First-principles data

When the neutral point defect V<sub>Sr</sub> in Au<sub>4</sub>Ba<sub>3</sub>Sr [No. 229] (32-atom cell) is calculated with r²SCAN, the DOS within ~0.4 eV of E<sub>F</sub> is 0.699 states/eV per atom.

We ran r²SCAN on AlIn<sub>5</sub>N<sub>6</sub>Zr<sub>12</sub> [No. 189] and found that its DOS within ~0.4 eV of E<sub>F</sub> is 0.384 states/eV per atom and its formation energy referenced to the P63/mmc phases of Zr<sub>2</sub>InN and Zr<sub>2</sub>AlN is 3.286 meV atom⁻¹.

When S<sub>2</sub>Se<sub>3</sub>Sn<sub>6</sub> [No. 12] is calculated with GGA-PBEsol, the DOS within ~0.4 eV of E<sub>F</sub> is 0.328 states/eV per atom.

We ran HSE06 on AuLa<sub>2</sub>Rh<sub>2</sub> [No. 127] and found that its DOS within ~0.4 eV of E<sub>F</sub> is 0.488 states/eV per atom.